Simulation summary

| formula | space group | system | method | density of states within about 0.4 eV of the Fermi level [states/eV per atom] |
|---|---|---|---|---|
| Cu2Nb | Fd-3m | neutral Nb_{Cu}, 24-atom simulation cell | DFT (PBEsol) | 1.073 |